DFT results

Within rev-vdW-DF2, Hf(CH3NCH2)(N(CH3)2)2Cp adsorbed on Si-terminated HfSi(210) (axes b < c < a) is found to have a longest C–N bond in the adsorbed species of 1.49 Å, a longest Hf–C bond in the adsorbed species of 2.53 Å and a max. C-C bond length (adsorbate) of 1.43 Å.